Calculated properties

DFT-LDA predicts that Cu3SbSe4 (Pmn21) has a density of states N(E) averaged over approximately EF ± 0.4 eV of 0.386 states/eV per atom.
DFT (PBEsol) gives Y3Cu2Pd2Ga4 (Cm) a ΔEf of -0.67 eV atom⁻¹.
WC gives a neutral Sr antisite on the Ba site (site 2 of 4) in Ba9SrCa2 (P4/mmm) (supercell of 24 atoms) a density of states N(E) averaged over approximately EF ± 0.4 eV of 1.085 states/eV per atom.
MS2 gives a SbTeSe(100) slab (C2/m) (film thickness 12.5 Å) a work function φ of 5.40 eV.
r2SCAN meta-GGA gives Sc substituting for Ta in TiTaV2Ge2 (P4mm) (1 in 4) a substitution energy of -0.75 eV.
DFT (PBEsol) predicts that the (100) surface of Ba2HfS2Se2 (I4/mmm) (12.3 Å film) has an EA of 3.75 eV.
r2SCAN+rVV10 predicts that a sheet of SiBiTe3 has an EA of 3.90 eV.
HSE06 hybrid DFT gives InGa4AlP6 (Pmm2) a calculated largest energy gap near the Fermi level of 2.207 eV and a calculated electronic gap between occupied and empty levels of 2.207 eV.
DFT (PBEsol) predicts that PdAu5 (P2/m) (remark: doubtful: the k-mesh, or the interpolation on it, may be too coarse) has a lattice parameter a of 4.080 Å, a lattice parameter b of 4.006 Å, a c-axis lattice parameter of 6.387 Å and a mean nearest-neighbour distance of 2.831 Å.
HISS gives a Cr3B2(101) slab (P4/mbm) (film thickness 8.9 Å) (remark: doubtful: it includes the strain energy of another functional's geometry) a surface energy per unit area of 4.15 J m⁻².
M06-SX predicts that Cs2CaCd2O4 (C2/m) has a calculated largest energy gap near the Fermi level of 2.896 eV and a calculated electronic gap between occupied and empty levels of 2.896 eV.
rVV10 gives Cu2TiTe3 (P21/m) a ΔEf of -0.34 eV atom⁻¹.
HSE06 hybrid DFT predicts that Ni incorporated on the Cu sublattice (site 3 of 4) in Cu8GaAl2 (P-1) (sublattice concentration 1/24) has a density of states N(E) averaged over approximately EF ± 0.4 eV of 0.216 states/eV per atom.
HISS+SOC gives a Sr4PbSe5(100) slab (I4/m) (film thickness 4.9 Å) an EA of 3.42 eV.
BLYP predicts that a Ti2V2Ir(101) slab (I4/mmm) (film thickness 11.9 Å) (remark: doubtful: it includes the strain energy of another functional's geometry) has a surface energy per unit area of 2.10 J m⁻².
DFT (PBEsol) predicts that a neutral O vacancy (4-fold site) in lanthanum lutetium oxide (P63/mmc) (30 atoms per supercell, pure elements as reference) has an E_f of 6.66 eV.
HSE06 hybrid DFT predicts that DyAgSi (P-62m) has a density of states N(E) averaged over approximately EF ± 0.2 eV of 0.108 states/eV per atom, a near-EF spin polarization of 4.50 % and a largest atomic spin magnetic moment of 5.048 Bohr magnetons.
DFT (PBEsol) gives Au5Ag2In6Sb2 (P1) a lattice parameter a of 4.529 Å, a lattice parameter b of 6.615 Å and a c-axis lattice parameter of 12.18 Å.
PET-OMAD-S (machine-learned potential) gives Hf4Cu3AgGe8 (I-42m) a ΔEf of -0.44 eV atom⁻¹.
PET-MAD-S 1.6 (machine-learned potential) gives a neutral Mo antisite on the Se site (site 3 of 6) in TaWMoSe6 (Cm) (27 atoms per supercell, pure elements as reference) (remark: doubtful: it includes the strain energy of another functional's geometry) an E_f of 4.68 eV.
r2SCAN meta-GGA gives a FeCo4Pt5(110) slab (Pmmm) (film thickness 6.5 Å) a surface energy per unit area of 1.84 J m⁻².
r2SCAN meta-GGA predicts that a Mg8ScPt6(10-11) slab (R-3) (film thickness 12.3 Å) has a density of states N(E) averaged over approximately EF ± 0.2 eV of 0.382 states/eV per atom.
DFT-LDA gives a neutral Te-on-Ga antisite (site 2 of 3) in In5Ga3TeSe7 (P3m1) (48-atom cell) a calculated electronic gap between occupied and empty levels of 0.000 eV.
DFT-LDA gives a neutral Cu-on-Ga antisite in CuCd2GaS4 (Cm) (32-atom cell, from the pure elements) (remark: doubtful: it includes the strain energy of another functional's geometry) an E_f of 1.63 eV.
HSE06 hybrid DFT predicts that a TaW4Mo(010) slab (P21/m) (film thickness 8.9 Å) has a work function φ of 4.81 eV.
HSE06 hybrid DFT gives Zn substituting for Ni in Ni4Si (I4/m) (6.25% Zn) a density of states N(E) averaged over approximately EF ± 0.4 eV of 0.527 states/eV per atom.
SOGGA predicts that a BaMn2Ge2(100) slab (I4/mmm) (film thickness 6.0 Å) has a net magnetic moment μ of 0.86 Bohr magnetons per atom.
r2SCAN+D3(BJ) predicts that a sheet of InGaS2Se (Cmc21) (3 layers) has a cleavage energy Ecl of 0.31 J m⁻².
r2SCAN meta-GGA predicts that a D03 Fe3Ge(110) slab (film thickness 8.0 Å) has a mean nearest-neighbour distance of 2.469 Å, a film thickness measured between the outermost atomic centers of 6.619 Å and a shortest interatomic distance of 2.426 Å.
OFR2 gives a neutral Bi vacancy in Y3As2Bi (P-3m1) (24 atoms per supercell, pure elements as reference) (remark: doubtful: it includes the strain energy of another functional's geometry) an E_f of 2.61 eV.
r2SCAN meta-GGA gives an Y2Pt4InAl(10-10) slab (P-3m1) (film thickness 7.7 Å) (remark: doubtful) a density of states N(E) averaged over approximately EF ± 0.2 eV of 0.443 states/eV per atom.
TASK gives Ag incorporated on the Ni sublattice in NiBiAsO5 (P-1) (sublattice concentration 1/4) a total spin moment per cell of 7 Bohr magnetons and a largest atomic spin magnetic moment of 1.737 Bohr magnetons.